| formula | system | method | interatomic distance of the newly created Si-Si bond in the reaction product [Å] | formed H-Si bond length in the final state (FS) [Å] |
|---|---|---|---|---|
| otherwise H-saturated Si(110) | reaction SiHCl3(g) → SiCl3* + H* (dissociative adsorption) at two bonded surface atoms (bare Si and bare Si), A = 1.25 nm² per surface cell | r2SCAN+rVV10 | 2.39 | 1.49 |